DFT results

Task: estimate the rev-vdW-DF2 result for the reaction Ir(MeCp)(chd)(g) + 12 HCOOH(g) → Ir(s) + 24 CO(g) + 39/2 H2(g) (chd: 1,3-cyclohexadiene) (remark: this method missed its lab check, putting depositions too far uphill).
Answer: electronic contribution to the reaction energy 28.85 eV, reaction Gibbs energy at 200 °C with all gaseous species at partial pressures of 1 bar 3.46 eV, reaction Gibbs energy at 300 °C with all gaseous species at partial pressures of 1 bar -0.77 eV and reaction Gibbs energy at 400 °C with all gaseous species at partial pressures of 1 bar -5.03 eV